DFT results

Within optB86b-vdW, a 4-layer stack of InSe in AbbA BccB CbbC BaaB stacking (atomic planes listed from the bottom, A/B/C for anions and a/b/c for cations) (remark: not checked against measurements) is found to have an E_v vs. top-surface vacuum level of -5.624 eV and a CBM energy referenced to the top-surface vacuum level of -4.937 eV.

Within HSE06+rVV10 on r2SCAN+rVV10 geometries, 1T-SnS2 monolayer, free-standing, with adjacent upper-face and lower-face S vacancies at minimum separation and one Au atom (remark: the same calculation in r2SCAN+rVV10 missed its lab check) is found to have an E_sheet + E_free atom − E_sheet+atom at the most stable site of 2.58 eV, a penetration transition-state energy vs. free atom of -1.89 eV, an energy relative to an adatom on the pristine sheet at its deepest site of -0.91 eV and a transition-state energy for passing through the sheet, relative to an adatom on the pristine sheet of -0.22 eV.

Within optB88-vdW//rev-vdW-DF2, Ni(CH3CH(CH3)NCHCHNC(CH3)CH3)(iPr-dad) adsorbed on Ni/Si-terminated NiSi(111) precovered with 13.0 Si per nm² (1.54 nm² cell, iPr-dad: 1,4-diisopropyl-1,4-diazabutadiene) (remark: the same calculation in rev-vdW-DF2 missed its lab check on clean surfaces; the surface itself rearranges; the search may have missed a lower arrangement of the layer) is found to have a ΔE_f [Ni(s), CH4(g), NH3(g), H2(g) reference] of 12.70 eV and an adsorption energy relative to that on the clean surface (positive = destabilized) of 1.21 eV.

Within optB88-vdW//r2SCAN+rVV10, the reaction Ru(EtCp)2 → C14H17Ru* + H* (by C-H scission; Ru(EtCp)2 = bis(ethylcyclopentadienyl)ruthenium) at a full inhibitor layer of 2,2,6,6-tetramethyl-3,5-heptanedione (enol) (bound by Hthd → C11H19O2* + ½ H2; 1.9 per nm²) on clean ruthenium (0001) surface (1.57 nm² of surface per supercell) (remark: not checked against measurements; an unconfirmed saddle) is found to have a TS energy relative to separated reactants of 1.07 eV, an E_TS − E_IS, with the adsorbed state as initial state (IS) of 1.88 eV and an increase in TS energy caused by the inhibitor, relative to the uninhibited surface, each at its best site of 2.75 eV.